DFT results

Crystal & Space group & System & Functional & Remark & Result & expt. \\
\hline
ScSr$_{2}$O$_{3}$F & P4/nmm, tetragonal & - & WC & - & volume 14.9 Å³/atom & - \\
Ga$_{3}$U & P4/mmm, tetragonal & - & r2SCAN & not the ground state & theoretical band gap 0.00 eV & Ga3U (Cu3Au type, Pm-3m): band gap 0 eV (a metal, no gap) \\
Sn2As2Te5 & P-3m1 & P-3m1 order with 14% unlike pairs & r²SCAN+rVV10 & - & formation energy -0.10 eV/atom & - \\
Nb$_{5}$Te$_{2}$ & I4/mmm, tetragonal & - & PBEsol+DMFT & - & largest lasting moment of a d shell in the paramagnet 0.103 μB; largest instantaneous moment of a d shell 1.753 μB; mass enhancement of the quasiparticles 1.107 & - \\